Computed values

When YAu4Sn (P6/mmm) is calculated with GGA-PBEsol, the bulk elastic modulus is 109 GPa. When CuAgV2O6 (No. 146) is calculated with r²SCAN, the highest zone-center phonon frequency of the computed cell is 764.8 cm-1 and the mixing enthalpy with respect to R-3 CuVO3 and R-3 AgVO3 is 27.60 meV per atom. We ran BEEF-vdW on Ba3In2O6 (No. 139) (+4.5% shear strain between [110] and [001]) and found that its strain energy per atom is 4.271 meV per atom and its τ is 1.675 GPa. When GaGeSb (No. 164) is calculated with SevenNet-l3i5 (machine-learned potential), the formation enthalpy is -0.06 eV atom⁻¹.